Compound & Symmetry & Functional & Result \\
\hline
Ba2NbO4 & I4/mmm & DFT-r2SCAN & crystal density 6.36 g cm⁻³; energy above the convex hull of competing phases 6 meV/atom; atomisation energy per atom 6.15 eV/atom; density of states at the Fermi level 0.30 per eV per atom \\
TmTaSi & P4/nmm & DFT-r2SCAN & crystal density 10.46 g cm⁻³; energy above the convex hull of competing phases -10 meV/atom; density of states at the Fermi level 0.37 per eV per atom \\
Na₃InS₃ & C2/c & DFT-r2SCAN & crystal density 2.65 g cm⁻³; energy above the convex hull of competing phases 5 meV/atom; atomisation energy per atom 3.26 eV/atom \\
MnRh₄In₃ & P4/mmm & DFT-r2SCAN & crystal density 10.62 g cm⁻³; energy above the convex hull of competing phases 0 meV/atom; atomisation energy per atom 4.56 eV/atom; density of states at the Fermi level 0.19 per eV per atom \\
Mg₂HfN₂ & P3̄m1 & r2SCAN+rVV10 & crystal density 6.35 g cm⁻³; energy above the convex hull of competing phases 115 meV/atom; atomisation energy per atom 5.26 eV/atom; density of states at the Fermi level 0.18 per eV per atom \\
AgInTeSe & I2₁2₁2₁ & r2SCAN+rVV10 & crystal density 5.86 g cm⁻³; energy above the convex hull of competing phases 11 meV/atom; atomisation energy per atom 3.16 eV/atom \\
SbTe₅ & P2/m & r2SCAN+rVV10 & crystal density 6.64 g cm⁻³; energy above the convex hull of competing phases 67 meV/atom; atomisation energy per atom 2.54 eV/atom; density of states at the Fermi level 0.46 per eV per atom \\
TiTa₃N₄ & Pm3̄m & DFT-r2SCAN & crystal density 12.95 g cm⁻³; energy above the convex hull of competing phases 265 meV/atom; atomisation energy per atom 7.20 eV/atom; density of states at the Fermi level 0.42 per eV per atom \\